First-principles data

Calculations on a complex of an aluminum-for-boron substitution and antisite boron on the nitrogen sublattice in hexagonal boron nitride (at the measured lattice, charge +3, spin 1/2, about Cs symmetry, nucleus: B with 3 N at 1.43 to 1.55 Å, 2.47 Å from the atom with the most spin) with HSE (remark: in a test radical the isotropic part was over 25% off the all-electron value) yield a principal ¹¹B hyperfine coupling constant of smallest magnitude of 10.9 MHz, a middle ¹¹B hyperfine tensor eigenvalue (ordered by magnitude) of 13.3 MHz, a largest-magnitude principal value of the ¹¹B hyperfine tensor of 14.5 MHz and a part of the ¹¹B hyperfine constant a$_{iso}$ due to core-electron spin polarization of -0.48 MHz.
Calculations on B on C's site next to P on C's site in 4H-SiC (P63mc) (4H polytype, charge +1, spin 1/2, on the quasi-cubic site of C and the quasi-cubic site of C, about C1 symmetry, nucleus: B with 4 Si at 1.93 to 2.01 Å, part of the defect and with the most spin) with HSE (remark: in a test radical the isotropic part was over 25% off the all-electron value) yield a principal ¹¹B hyperfine coupling constant of smallest magnitude of -10.4 MHz, a middle ¹¹B hyperfine tensor eigenvalue (ordered by magnitude) of -11.6 MHz, a largest-magnitude principal value of the ¹¹B hyperfine tensor of 58.7 MHz and a part of the ¹¹B hyperfine constant a$_{iso}$ due to core-electron spin polarization of -30.6 MHz.
With HSE, we obtain for a complex of a boron-for-aluminum substitution and a boron-for-aluminum substitution in AlN (aluminium nitride) (charge -1, spin 1/2, about C1 symmetry, nucleus: B with 3 N at 1.58 to 1.59 Å, part of the defect and with the most spin) (remark: this charge is never the stable one; in a test radical the isotropic part was over 25% off the all-electron value) a principal ¹¹B hyperfine coupling constant of smallest magnitude of 61.6 MHz, a middle ¹¹B hyperfine tensor eigenvalue (ordered by magnitude) of 61.6 MHz, a largest-magnitude principal value of the ¹¹B hyperfine tensor of 160 MHz and a part of the ¹¹B hyperfine constant a$_{iso}$ due to core-electron spin polarization of -44.5 MHz.